Calculated properties

Ta3V3Nb [R-3]
functional: PET-OMat-S (machine-learned potential)
GH: 22.83 GPa
VRH Young's modulus: 65.58 GPa
single-crystal elastic constant C11: 200.1 GPa
single-crystal elastic constant C12: 153.0 GPa
single-crystal elastic constant C13: 159.3 GPa
single-crystal elastic constant C33: 195.5 GPa

monoclinic Mo4WAl [C2/m, #12]
functional: EAM (force field)
GH: 96.94 GPa
VRH Young's modulus: 252.3 GPa
ω_max(Γ) of the simulation cell: 310.2 cm⁻¹
ΔH_mix relative to Mo5Al (C2/m) and W5Al (C2/m): -16.94 meV/atom
Hill-averaged Poisson ratio: 0.301
polycrystalline longitudinal sound velocity: 5.752 km/s

tetragonal Ca2ZnNAs [P4/mmm, #123]
functional: PET-OMAD-S (machine-learned potential)
GH: 52.81 GPa
VRH Young's modulus: 128.1 GPa
single-crystal elastic constant C11: 146.4 GPa
single-crystal elastic constant C12: 13.89 GPa
single-crystal elastic constant C13: 48.60 GPa
single-crystal elastic constant C33: 164.9 GPa

rhombohedral Li2TiTeO6 [R3, #146]
functional: MACE-MPA-0 (machine-learned potential)
GH: 27.36 GPa
VRH Young's modulus: 72.97 GPa
single-crystal elastic constant C11: 204.4 GPa
single-crystal elastic constant C12: 82.34 GPa
single-crystal elastic constant C13: 13.93 GPa
single-crystal elastic constant C33: 99.19 GPa

monoclinic Cd4HgTe5 [Cm, #8]
functional: PET-OMat-S (machine-learned potential)
GH: 12.59 GPa
VRH Young's modulus: 33.59 GPa
Hill-averaged Poisson ratio: 0.334
polycrystalline longitudinal sound velocity: 2.937 km/s
aggregate shear-wave velocity VS: 1.465 km/s
θD from the mean sound velocity: 147.6 K

Mg3HgSe2Te2 [Amm2]
functional: MACE-MPA-0 (machine-learned potential)
GH: 14.81 GPa
VRH Young's modulus: 39.39 GPa
Hill-averaged Poisson ratio: 0.330
polycrystalline longitudinal sound velocity: 3.587 km/s
aggregate shear-wave velocity VS: 1.808 km/s
θD from the mean sound velocity: 191.2 K

monoclinic Cd4HgS2Se3 [Cm, #8]
functional: PET-MAD-S 1.6 (machine-learned potential)
GH: 14.72 GPa
VRH Young's modulus: 40.36 GPa
ω_max(Γ) of the simulation cell: 276.2 cm⁻¹
ΔH_mix relative to Cd5S2Se3 (Cm) and Hg5S2Se3 (Cm): 2.578 meV/atom
Hill-averaged Poisson ratio: 0.371
polycrystalline longitudinal sound velocity: 3.535 km/s

orthorhombic MgHgZnTe3 [Imm2, #44]
functional: PBEsol
GH: 15.12 GPa
VRH Young's modulus: 40.54 GPa
Hill-averaged Poisson ratio: 0.340
polycrystalline longitudinal sound velocity: 3.270 km/s
aggregate shear-wave velocity VS: 1.609 km/s
θD from the mean sound velocity: 169.6 K

tetragonal Sc2Pd2Ag [P4/mbm, #127]
functional: PET-OMAD-S (machine-learned potential)
GH: 35.94 GPa
VRH Young's modulus: 96.90 GPa
single-crystal elastic constant C11: 152.1 GPa
single-crystal elastic constant C12: 93.66 GPa
single-crystal elastic constant C13: 86.20 GPa
single-crystal elastic constant C33: 127.7 GPa

cubic Al4SbP3 [P-43m, #215]
functional: PET-MAD-S 1.6 (machine-learned potential)
GH: 40.74 GPa
VRH Young's modulus: 102.0 GPa
ΔH_mix relative to AlP (F-43m) and AlSb (F-43m): 71.58 meV/atom
Hill-averaged Poisson ratio: 0.252
empirical-model Hv: 6.151 GPa
polycrystalline longitudinal sound velocity: 6.436 km/s

orthorhombic Ta4Mo2Zn3Ga [Amm2, #38]
functional: PET-OMAD-S (machine-learned potential)
GH: 86.18 GPa
VRH Young's modulus: 225.9 GPa
ω_max(Γ) of the simulation cell: 322.5 cm⁻¹
Hill-averaged Poisson ratio: 0.311
polycrystalline longitudinal sound velocity: 4.963 km/s
aggregate shear-wave velocity VS: 2.601 km/s

Hf3ZrN4 [P63/mmc]
functional: SevenNet-0 (machine-learned potential)
GH: 99.81 GPa
VRH Young's modulus: 266.7 GPa
single-crystal elastic constant C11: 391.1 GPa
single-crystal elastic constant C12: 209.6 GPa
single-crystal elastic constant C13: 213.3 GPa
single-crystal elastic constant C33: 386.4 GPa